Computed values

Task: estimate the DFT-PBEsol result for Co3Cu in P-6m2, no. 187.
Answer: lattice constant a 2.461 Å, lattice constant c 8.079 Å, density 9.418 g/cm³, mean distance to the nearest neighbour 2.425 Å, shortest distance from Cu to its first shell of neighbours 2.461 Å and longest distance from Cu to its first shell of neighbours 2.526 Å

Task: estimate the DFT-r2SCAN result for Pb6CdSTe6 in R3m, no. 160 ((0001) biaxial strain, ε = +1%).
Answer: lattice constant a 4.564 Å, lattice constant c 76.55 Å, density 7.766 g/cm³, mean distance to the nearest neighbour 3.177 Å, shortest distance from Cd to its first shell of neighbours 3.096 Å and longest distance from Cd to its first shell of neighbours 3.100 Å